crystal & system & functional & monoclinic angle [°] & cell volume per cation [Å3] \\
\hline
monoclinic (P21/c) Hf0.75Zr0.25O2 with Ba on 3.12% of the cation sites and compensating vacancies on 1.56% of the O sites & stress-free, one quasi-random Hf23Zr8BaO63 cell & r²SCAN+rVV10 & 98.9 & 34.68 \\